Calculated properties

Calculations on the etch step (*Ge)2(*GeH)Si(OH) + H2O(g) + H2O(g) → (*Ge)(*GeH)Si(OH)2 + *GeH + H2O(g) (H2O breaking the Si-Ge back bond, with a second H2O as the proton's relay) on H/Si0.5Ge0.5(100)-(2×1) at a coverage of one H on each dimer atom (at the Si atom initially bonded to one O (1.66 Å) and three Ge (2.39, 2.39, 2.46 Å), 2.39 Å bond cleaved, 1.22 nm² surface cell) with transition-state theory on HSE06-D3(BJ)//r2SCAN+rVV10 (remark: r2SCAN+rVV10 missed its lab check on barriers; one random arrangement of the alloy) yield a base-10 logarithm of the first-order rate constant in s⁻¹ for reaction of the adsorbed reactant at 25 °C of -12.9, a base-10 logarithm of the first-order rate constant in s⁻¹ for reaction of the adsorbed reactant at 250 °C of -2.7 and a base-10 logarithm of the first-order rate constant in s⁻¹ for reaction of the adsorbed reactant at 600 °C of 2.7. With transition-state theory on HSE06-D3(BJ)//r2SCAN+rVV10, we obtain for the etch step (*Si)3SiF + HF(g) + HF(g) → (*Si)2SiF2 + *SiH + HF(g) (HF breaking the Si-Si back bond, with a second HF as the proton's relay) on Si(111) whose top-layer Si atoms each carry one H (simulation cell with a 1.15 nm² cross-section parallel to the surface) (remark: r2SCAN+rVV10 missed its lab check on barriers) a log10 of the first-order rate constant in s⁻¹ for reaction of the adsorbed reactant at 25 °C of -21.5, a log10 of the first-order rate constant in s⁻¹ for reaction of the adsorbed reactant at 250 °C of -6.9 and a log10 of the first-order rate constant in s⁻¹ for reaction of the adsorbed reactant at 600 °C of 0.8. With transition-state theory on rev-vdW-DF2//r2SCAN+rVV10, we obtain for the reaction O-WF5* + AlHMe2 → O-WHF4* + AlMe2F (ligand swap with a co-reactant; following O-H* + WF6 → O-WF5* + HF; the grafted W is bonded to one O of the surface) on α-cristobalite SiO2(101) terminated by 4.9 non-geminal single silanol groups per nm² (cell cross-section 1.63 nm² parallel to the surface) (remark: not checked against measurements; the products lie above the transition state) a log₁₀ of the first-order rate constant for reaction from the adsorbed state, in s⁻¹, at 400 °C of 7.4.